Computed values

crystal  symmetry  case  functional  remark  result
the gas-phase dissociative ionization e⁻ + NiH2 → NiH⁺ + H + 2 e⁻  -  -  CCSD(T)//ωB97X-D3(BJ)  not checked against measurements; a ground state's spin is unsure  reaction threshold energy from thermochemistry at 0 K 10.51 eV
underdense amorphous InGaZnO$_{4}$ of density 4.75 g/cm³  -  O atom (bonded to 2 In and 1 Ga; 2.83 Å from the defect) at an O vacancy holding one H (charge +1; as H on metal; the missing O was bonded to 3 In; nearest metals In at 1.9 Å, In at 2.1 Å, In at 2.1 Å, Zn at 3.2 Å and Zn at 3.4 Å)  LAK on r2SCAN geometries  such values missed their lab check; a learned potential made the glass  ¹⁷O QCC (C_Q) 2.70 MHz
Langmuir–Hinshelwood step RhCl(CO)$_{2}$* + O* → RhCl(CO)* + CO$_{2}$* on the (111) surface of Rh precovered with 6.0 O per nm²  -  slab cell with a surface area of 1.01 nm²  harmonic transition-state theory on optB88-vdW//rev-vdW-DF2  the same calculation in rev-vdW-DF2 missed its lab check on clean surfaces' barriers; the layer rearranges into a higher form than its reference, and a lower one may exist; the barrier may be too low, as DFT didn't follow the whole path; may be too fast, as any rise to the separated fragments isn't counted  200 °C forward rate constant per site at unit coverages, log10(k/s⁻¹) -1.3; 300 °C forward rate constant per site at unit coverages, log10(k/s⁻¹) 1.2; 400 °C forward rate constant per site at unit coverages, log10(k/s⁻¹) 2.9
unpassivated a-Al$_{2}$O$_{3}$ slab without adsorbates  -  RuO4 adsorbed, in-plane cell area 1.11 nm²  r2SCAN+rVV10  one patch of a glass that a learned potential made  change in surface dipole moment per simulation cell upon adsorption (positive when its positive end faces outward) 0.02 e Å; ΔE$_{ZPE}$ of adsorption 0.05 eV; molar entropy of adsorption (harmonic) at 250 °C and 1 bar -181 J/(mol K)
SiF$_{2}$CH$_{3}$* → SiFCH$_{3}$* + F* on Ni/Si-terminated NiSi(111)  -  -  harmonic transition-state theory on optB88-vdW//rev-vdW-DF2  the same calculation in rev-vdW-DF2 missed its lab check on barriers  log10(k$_{f}$/s⁻¹) at 200 °C 5.2; log10(k$_{f}$/s⁻¹) at 300 °C 6.5; log10(k$_{f}$/s⁻¹) at 400 °C 7.3; lg(k$_{rev}$/s⁻¹) at 300 °C, site-normalised, unit coverages 4.3
tmeda adsorbed on Ni-terminated δ-Ni2Si(100) (axes b < a < c)  -  tmeda: tetramethylethylenediamine  rev-vdW-DF2  this method missed its lab check on binding energies  harmonic Gibbs free energy of adsorption at 10 Pa and 200 °C -0.89 eV; harmonic Gibbs free energy of adsorption at 10 Pa and 300 °C -0.58 eV; harmonic Gibbs free energy of adsorption at 10 Pa and 400 °C -0.27 eV
amorphous phase of In-Ga-Zn-O with 5:1:3 cation stoichiometry  -  In atom (bonded to 6 O; to 5 O without the defect; 3.76 Å from the defect) at an O vacancy (charge 0; the missing O was bonded to 2 In and 1 Zn; nearest metals In at 1.4 Å, In at 2.1 Å, Zn at 2.2 Å, In at 3.2 Å and Zn at 3.3 Å)  HSE06 on r2SCAN geometries  such values missed their lab check, which had only other elements; a learned potential made the glass  ¹¹⁵In quadrupolar coupling constant C_Q 234 MHz
wurtzite AlN  P63mc  Gd on Al's site  HSE06 hybrid DFT  -  r$_{min}$(Gd–N), charge state q = +1 2.17 Å; Gd off-site displacement, q = +1 0.17 Å; r$_{min}$(Gd–N), charge state q = 0 2.19 Å; Gd off-site displacement, q = 0 0.05 Å
a-Si$_{3}$N$_{4}$ with 4.3 NH$_{2}$/nm² and 4.3 NH/nm²  -  reaction N-H* + HfCl4 → N-HfCl3* + HCl at a full inhibitor layer of 1,2,4-triazole (bound by triazole + NH2* → C2H2N3* + NH3; 3.4 per nm²), less one molecule per cell,, 10 Pa gas pressure, 1.16 nm² cell  transition-state theory on ωB97M-V//r2SCAN+rVV10  not checked against measurements; an unconfirmed saddle; its edge-sharing tetrahedra may be unusually reactive; one patch of a glass that a learned potential made; the slab has a lower form; with estimated vibrations  base-10 logarithm of the per-site net rate in s⁻¹ at 150 °C, assuming no competing reactions -16.4; base-10 logarithm of the per-site net rate in s⁻¹ at 250 °C, assuming no competing reactions -10.9; base-10 logarithm of the per-site net rate in s⁻¹ at 350 °C, assuming no competing reactions -7.1
bare bixbyite Y2O3(111)  -  etch step HCl(g) → Cl (on 3 Y) + H (on 1 O) (HCl splitting its H-Cl bond, starting over Y and O), 1.94 nm² cell  rev-vdW-DF2//r2SCAN+rVV10  not checked against measurements  reaction energy from separated reactants to product -3.22 eV
Ga_i in amorphous Ta$_{36}$Si$_{14}$N$_{50}$  -  seeded in the largest open-volume sites and relaxed, site-averaged  r2SCAN meta-GGA  this method missed its lab check; a learned potential made the glass; the glass settled further at some sites; single hops understate the barrier to diffusion  lowest hopping barrier (single jump) 1.55 eV; solution energy at the easiest hop's saddle against bulk Ga 2.48 eV
rhombohedral perovskite lanthanum aluminate  -  interstitial H (H$_\text{i}$)  r2SCAN meta-GGA  -  r$_{min}$(H–O), charge state q = +1 0.99 Å; r$_{min}$(H–La), charge state q = -1 1.94 Å
reaction MoF5* + BH2* → MoF4* + BH2F* on Mo(110) precovered with 23.2 B per nm²  -  slab cell with a surface area of 1.12 nm²  r2SCAN+rVV10//rev-vdW-DF2  the same calculation in rev-vdW-DF2 missed its lab check on clean surfaces' barriers; a ligand has nearly left the adsorbed molecule; an adsorbed state may be short-lived; the barrier may be too low, as DFT didn't follow the whole path; only an estimate, as no saddle converged; further bonds break past the saddle  energy barrier measured from the isolated adsorbed reactants 0.72 eV
extra H atom at an interstitial site near the amorphous HfO$_{2}$/amorphous InGa$_{3}$Zn$_{2}$O$_{8}$ interface  -  within amorphous InGa$_{3}$Zn$_{2}$O$_{8}$, 1.1 Å off interface 1, attached to 1 O in charge state q = +1, to 2 Zn in charge state q = -1  HSE06 hybrid DFT  one site in one model  total spin magnetization in charge state +1 0.00 μ_B; shortest bond distance from the H atom, to a neighbouring O, charge state +1 0.971 Å; q$_{IAO}$(H), charge state +1 0.37 e
wurtzite Al$_{0.67}$Sc$_{0.33}$N with Hf on 2.08% of the cation sites and C on 2.08% of the anion sites  -  fully relaxed Al$_{31}$Sc$_{16}$HfCN$_{47}$ supercell, one special quasi-random structure  r2SCAN+rVV10  -  cell volume divided by the number of cation sites 23.20 Å³; lattice parameter ratio c/a 1.513; average internal parameter u 0.3992
one Mo atom on free-standing monolayer 1H-MoTe2 with one Mo vacancy  -  -  rev-vdW-DF2 on r2SCAN+rVV10 geometries  not checked against measurements; a trap on the path costs more to leave; leaving the opening costs more  activation energy for penetration of the sheet from the site where it lands 0.36 eV
amorphous phase of In-Ga-Zn-O with 2:3:1 cation stoichiometry  -  O atom (bonded to 2 Ga and 1 Zn; 2.38 Å from the defect) at an O vacancy holding two H (charge +2; as one H on metal and a hydroxyl; the missing O was bonded to 1 In and 2 Ga; nearest metals Ga at 2.0 Å, In at 2.0 Å, Ga at 2.5 Å, Zn at 3.5 Å and Ga at 3.5 Å)  r2SCAN meta-GGA  not checked against measurements; a learned potential made the glass; without the cell's charged background, about 0.2 eV higher per unit of positive charge; with the core hole its sign may differ  initial-state O 1s binding energy relative to the average for oxygen in the defect-free film -0.13 eV; initial-state contribution to the O 1s binding energy shift, referenced to the same atom with no defect present 0.22 eV
otherwise H-covered GaN(0001)  -  reaction SiH4(g) + NH2* → NH(SiH3)* + H2(g) (exchange with a surface group; the two bonds swap partners) at a surface Ga atom, H on three top atoms in four, a neighbouring Ga bears H, 1.05 nm² cell  rev-vdW-DF2//r2SCAN+rVV10  not checked against measurements; the surface rearranged as it relaxed  binding energy before reaction (negative if bound) -0.50 eV; reaction energy ΔE, separated reactants → separated products -0.49 eV; reaction energy from separated reactants to adsorbed products, before desorption -0.67 eV; desorption energy E$_{des}$ (gaseous product) 0.18 eV
monoclinic hafnium oxide  P2$_{1}$/c  Ni at the Hf position (Ni$_\text{Hf}$), charge 0, spin 1, about C1 symmetry, nucleus: Hf with 7 O at 2.04 to 2.25 Å, 3.82 Å from the atom with the most spin  PBEsol on HSE06 geometries  hardly checked against measurements for such a metal; the ground state is unsure; not a gapped ground state in this method; the isotropic part lacks core polarization  ¹⁷⁷Hf isotropic hyperfine parameter a$_{iso}$ -6.18 MHz; ¹⁷⁷Hf dipolar HFC A$_{dip}$ (A∥ = A$_{iso}$ + 2A_dip) -0.11 MHz
amorphous ternary oxide containing indium and gallium in a mole ratio of 1 to 5  -  O atom (bonded to 1 In and 2 Ga; 2.64 Å from the defect) at an O vacancy holding one H (charge -1; as H on metal; the missing O was bonded to 3 Ga; nearest metals Ga at 2.1 Å, Ga at 2.2 Å, Ga at 2.3 Å, Ga at 3.1 Å and Ga at 3.7 Å)  LAK on r2SCAN geometries  such values missed their lab check; a learned potential made the glass; metals trap two of the electrons, and in HSE06 such forms are almost never as stable as charge +1; includes a lasting rearrangement of the glass  ¹⁷O QCC (C_Q) 6.26 MHz
the gas-phase ligand exchange AlH(CH3)2 + AlH(CH3)2 → AlH2(CH3) + Al(CH3)3  -  -  collision-limit rate theory on ωB97M-V//ωB97X-D3(BJ)  not checked against measurements; no saddle was found, and the real rate may be far lower; the pair may be trapped as a complex  log10 rate constant (upper bound, cm3 molecule-1 s-1, 100 °C, high-P limit) -10.2; log10 rate constant (upper bound, cm3 molecule-1 s-1, 200 °C, high-P limit) -10.1; log10 rate constant (upper bound, cm3 molecule-1 s-1, 300 °C, high-P limit) -10.1; log10 rate constant (upper bound, cm3 molecule-1 s-1, 400 °C, high-P limit) -10.0
CO on fluorinated anatase-phase TiO$_{2}$(101) with terminal and bridging F densities of 5.2 and 5.2 nm⁻²  -  undissociated, 0.86 molecules/nm²  r2SCAN+rVV10  -  net Bader charge of the adsorbate 0.02 e; adsorbate-induced shift of the vacuum level -0.06 eV
free-standing (010) slab of polar orthorhombic (Pca21) ZrO$_{2}$ with 6 cation layers  -  polar axis along c, under -1.5% biaxial strain, clean surfaces  r2SCAN+rVV10  not checked against measurements  surface energy σ (mean of both faces, relative to the equally strained crystal) 2.2 J/m2; E$_{rel}$ (ref. bulk m-phase, P21/c, at zero strain) 639.7 meV per cation; E$_{bulk}$(parent crystal, same strain) − E$_{bulk}$(monoclinic P21/c, unstrained) 54.0 meV per cation; magnitude of the vacuum potential step across the slab 0.00 eV
[Ni(H$_{2}$O)$_{6}$]3+ cation in aqueous media  -  octahedral, S = 1/2  B3LYP-D4/C-PCM with no outer waters  -  highest harmonic frequency 3789 cm-1